Computed values

formula, case, method, remark, result
splitting of adsorbed SiFCH3 into adsorbed SiCH3 and one fluorine adatom on the silicon-terminated (210) face of HfSi (axis lengths b < c < a), -, optB88-vdW//rev-vdW-DF2, the same calculation in rev-vdW-DF2 missed its lab check, activation energy from the adsorbed reactant 0.14 eV
"dissociation of adsorbed SiCH3 into adsorbed CH3 and adsorbed Si on Ni-terminated δ-Ni2Si(100), axes ordered b < a < c, at a PF3 precoverage of 2.9 nm⁻²", in-plane cell area 1.05 nm², rev-vdW-DF2, this method missed its lab check on clean surfaces' barriers, "activation energy from the adsorbed reactant 1.19 eV; reverse activation energy relative to the separately adsorbed products 0.82 eV; change in transition-state energy from the clean surface, with both energies relative to the gas 0.30 eV"
SiH2* dissociation to SiH* + H* on the CoSi2(110) surface exposing both Co and Si, -, RPBE//rev-vdW-DF2, the saddle has no imaginary mode on a rigid slab, activation energy from the adsorbed reactant 0.00 eV
CH3C(CH2)NCHCHN* → CH2C(CH2)NCHCHN* + H* on the Al-terminated NiAl(100) surface, -, r2SCAN+rVV10//rev-vdW-DF2, the same calculation in rev-vdW-DF2 missed its lab check, activation energy from the adsorbed reactant 1.09 eV
the reaction Ir(MeCp)(cod)* → Ir(cyclo[CH2CH2CHCHCH2CHCHCH])(MeCp)* + H* on Ir(100), "cod: 1,5-cyclooctadiene", optB88-vdW//rev-vdW-DF2, the same calculation in rev-vdW-DF2 missed its lab check, activation energy from the adsorbed reactant 0.62 eV; saddle-point energy with respect to the gaseous reactant -1.09 eV
surface reaction Ta(CH3)3Cl2* → Ta(CH2)(CH3)2Cl2* + H* over Si-terminated TaSi2(10-12) with a preadsorbed H density of 13.8 per nm², in-plane cell area 1.53 nm², RPBE//rev-vdW-DF2, "the surface itself rearranges; the reactant is unbound in this method, so this means little", activation energy from the adsorbed reactant 2.28 eV
reaction Ru(PhEt)(chd)* → Ru(cyclo[CH2CHCHCHCHCH])(PhEt)* + H* on Ru(10-15) precovered with 5.9 NH per nm², "1.69 nm² cell, PhEt: ethylbenzene, chd: 1,3-cyclohexadiene", rev-vdW-DF2, "this method missed its lab check on clean surfaces' barriers; a bond is so stretched that an adsorbate may be little more than its pieces; the layer rearranges into a higher form than its reference, and a lower one may exist; an adsorbate's ring lies on the surface, and has nearly left its metal; it may split as it lands; the barrier may be far too high, as the path may not begin at the reactant's lowest pose; the search may have missed a lower arrangement of the layer; the barrier may be too low, as DFT didn't follow the whole path", activation energy from the adsorbed reactant 0.64 eV
surface decomposition of Al(CH3)3Cl* to Al(CH3)3* + Cl* on the Al termination of θ-CuAl2(001), -, RPBE//rev-vdW-DF2, -, activation energy from the adsorbed reactant 0.65 eV